DFT results

Si–Cl bond-breaking reaction in water between HF and the SiH(SiH3)2–Cl cluster model of halogen-etched Si, 1 M etchant, 3 more waters treated explicitly, associative channel by DLPNO-CCSD(T)/CBS//B3LYP-D4 plus ωB97M-V/SMD solvation (remark: this method missed its lab check; in ωB97M-V/SMD it lies below a neighboring minimum, so is no barrier from that side) → Gibbs energy of the Si–Cl cleavage/H-transfer transition state TS2 at 25 °C relative to the reactants at infinite separation 12.4 kJ/mol
reaction in water in which HF, acting with H3PO4, cleaves the Si–O bond of a Si(OH)3-OSiH3 cluster used to model SiO2, associative mechanism, 3 additional explicit waters, preformed etchant complex at 1 mol/L by PBE0-D3(BJ)/SMD//B3LYP-D4 (remark: this method missed its lab check; in ωB97M-V/SMD it lies below a neighboring minimum, so is no barrier from that side) → G(TS2) − G(separated reactants) for H transfer at 25 °C 35.3 kJ/mol, ΔG(TS3, Si–O cleavage) vs. separated reactants at 25 °C 39.7 kJ/mol